Calculations on rutile GeO2 (P42/mnm) with Ta/(Ta+Ge) = 2.08% (7.5×10²⁰ cm⁻³) (periodic neutral impurities, r2SCAN lattice of the undoped host, spin-orbit coupling neglected) with TASK on r2SCAN geometries (remark: not checked against measurements) yield a mean energy of the second-lowest minority-spin Ta d level in the conduction band (above the valence band edge) of 6.42 eV, a bottom of the second-lowest minority-spin Ta d level in the conduction band (above the valence band edge) of 6.33 eV, a top of the second-lowest minority-spin Ta d level in the conduction band (above the valence band edge) of 6.64 eV, a filling of the second-lowest minority-spin Ta d level in the conduction band of 0.0 % and a share on Ta of the second-lowest minority-spin Ta d level in the conduction band of 68 %.